Simulation summary

Within DFT (PBEsol), the band of the N-H stretch of hydrogen-bonded NH2 bonded to Si (the lower in wavenumber of 2 such; one mode per cell) at the reacting site after the step N-HfCl(NH2)2* + NH3 → N-Hf(NH2)3* + HCl (earlier: HfCl4 binds at N-H and loses Cl as HCl, then NH3 replaces the grafted group's Cl with NH2, releasing HCl (twice)) on β-Si3N4(0001) with 6.0 NH2 and 6.0 NH per nm² (1.5 nm² cell) (remark: not checked against measurements; the product may have lower forms; rough, from few k-points) is found to have an absolute IR intensity A per cell (E ∥ surface, both directions summed) of 560 km/mol.
Within r²SCAN+rVV10, the band of the Si-O stretch of OH bonded to Si (the higher in wavenumber of 2 such; one mode per cell) at the reacting site after the step O-Ru(C5H5)(CO)2* + H2O → O-Ru(OH)(CO)2* + CpH (earlier: RuCpEt(CO)2 binds at O-H and loses Et as C2H6) on SiO2(101) (α-cristobalite, 4.9 single silanols/nm²) (1.6 nm² supercell) (remark: not checked against measurements; the product may have lower forms) is found to have an out-of-plane IR intensity per cell of 59 km/mol.
The band of the O-H stretch of OH bonded to Ge (4 modes per cell) on OH/H-terminated Ge(100)-(2×1) (one of each per dimer, all OH on the same side of the dimer row) (1.3 nm² supercell) was studied in r²SCAN+rVV10 (remark: not checked against measurements), where its out-of-plane IR intensity per cell equals 65 km/mol.
Within DFT (PBEsol), the band of the bend of CH bonded to two C and Ru (the 6th highest in wavenumber of 6 such; 2 modes per cell) at the reacting site before the step C5H5* + H* → CpH (earlier: CpH dissociates at a bond to H) on Ru(0001) with no preadsorbed species (1.0 nm² supercell) (remark: not checked against measurements) is found to have an out-of-plane IR intensity per cell of 11 km/mol.
Within rev-vdW-DF2, the band of the antisymmetric deformation of CH3 bonded to N (mixed with the antisymmetric deformation of CH3 bonded to Si; 4 modes per cell) at the reacting site before the step O-H* + O-SiMe2(NMe2)* → (O)2SiMe2* + HNMe2 (earlier: SiMe2(NMe2)2 binds at O-H and loses NMe2 as HNMe2) on hydroxylated (0001) surface of α-Al2O3 at a bridging OH coverage of 15.3 nm⁻² (1.4 nm² supercell) (remark: not checked against measurements) is found to have an out-of-plane IR intensity per cell of 12 km/mol.
The band of the in-plane vibration of H bonded to three Mo (mixed with the up-and-down vibration of H bonded to three Mo; 2 modes per cell) at the reacting site before the step Me* + H* → CH4 (earlier: CH4 dissociates at a bond to H) on Mo(110) with no preadsorbed species (1.1 nm² supercell) was studied in rev-vdW-DF2 (remark: not checked against measurements), where its out-of-plane IR intensity per cell equals 0.6 km/mol.
Within r²SCAN+rVV10, the band of the symmetric C-H stretch of CH3 bonded to Ir (one mode per cell) at the reacting site after the step GaMe3 → GaMe2* + Me* on Ir(111) with no preadsorbed species (1.0 nm² supercell) (remark: not checked against measurements; the product may have lower forms) is found to have an out-of-plane IR intensity per cell of 3.5 km/mol.
Within DFT (PBEsol), the band of the Si-H stretch of SiH bonded to three C (the lower in wavenumber of 2 such; one mode per cell) beside the reacting site before the step SiH4(g) → SiH3* + H* (at two bonded surface atoms (bare Si and bare C)) on otherwise H-covered 4H-SiC(11-20) (1.1 nm² cell) (remark: not checked against measurements) is found to have an out-of-plane IR intensity per cell of 24 km/mol.
Within r²SCAN+rVV10, the band of the Si-H stretch of SiH bonded to two Cl and Si (one mode per cell) at the reacting site after the step SiHCl3(g) → SiHCl2* + Cl* (at the two atoms of one dimer (bare Si and bare Si)) on (2×1) Si(001) with Cl termination everywhere else (2.4 nm² supercell) (remark: not checked against measurements; the product may have lower forms) is found to have an out-of-plane IR intensity per cell of 0.1 km/mol.
The band of the umbrella of SiH3 bonded to O (mixed with the antisymmetric deformation of SiH3 bonded to O; one mode per cell) at the reacting site after the step O-H* + SiH3(NiPr2) → O-SiH3* + HNiPr2 on amorphous InGaZnO4 with 6.9 OH per nm² (1.2 nm² cell) was studied in rev-vdW-DF2 (remark: not checked against measurements; one small patch, and a learned potential made the glass; the product may have lower forms), where its out-of-plane IR intensity per cell equals 23 km/mol.
Within rev-vdW-DF2, the band of the bend of NH bonded to three Al (the lower in wavenumber of 2 such; 3 modes per cell) at the reacting site before the step O-H* + MoO2Cl2 → O-MoO2Cl* + HCl on AlN(10-10) with OH and H coadsorbed one per site on all first-layer Al and N atoms respectively (0.9 nm² supercell) (remark: not checked against measurements) is found to have an out-of-plane IR intensity per cell of 3.4 km/mol.
The band of the torsion of CH3 bonded to Si (one mode per cell) at the reacting site after the step SiMe3(NMe2) → SiMe3* + NMe2* on bare GaN(10-10) surface (1.0 nm² supercell) was studied in DFT (PBEsol) (remark: not checked against measurements; the product may have lower forms), where its out-of-plane IR intensity per cell equals 0.0 km/mol.
Within rev-vdW-DF2, the band of the antisymmetric C-H stretch of CH3 bonded to Si (the lower in wavenumber of 2 such; 5 modes per cell) at the reacting site after the step SiMe3(NMe2) → SiMe3* + NMe2* on bare hexagonal La2O3(0001) (1.2 nm² supercell) (remark: not checked against measurements; the product may have lower forms) is found to have an out-of-plane IR intensity per cell of 12 km/mol.
The band of the Hf-Cl stretch of Cl bonded to Hf (mixed with the antisymmetric Hf-O stretch of OH bonded to two Hf; Hf-O stretch of OH bonded to two Hf; 2 modes per cell) at the reacting site before the step O-H* + O-HfCl3* → (O)2HfCl2* + HCl (earlier: HfCl4 binds at O-H and loses Cl as HCl) on amorphous HfO2 with 6.7 OH/nm² (1.2 nm² supercell) was studied in rev-vdW-DF2 (remark: not checked against measurements; one small patch, and a learned potential made the glass; less sure, as it couples to atoms that were held), where its out-of-plane IR intensity per cell equals 11 km/mol.
The band of the Hf-O stretch of OH bonded to Hf and Zn (one mode per cell) at the reacting site after the step O-H* + HfCl4 → O-HfCl3* + HCl on ZnO(0001) (wurtzite, hydroxylated, bridging OH 5.6/nm²) (1.1 nm² supercell) was studied in rev-vdW-DF2 (remark: not checked against measurements; the slab has an unscreened polarization field; the product may have lower forms), where its out-of-plane IR intensity per cell equals 13 km/mol.
Within rev-vdW-DF2, the band of the antisymmetric Hf-Cl stretch of Cl bonded to Hf and Rh (one mode per cell) at the reacting site after the step HfCl4 → HfCl3* + Cl* on Rh(111) with no preadsorbed species (1.0 nm² supercell) (remark: not checked against measurements; the product may have lower forms) is found to have an out-of-plane IR intensity per cell of 0.5 km/mol.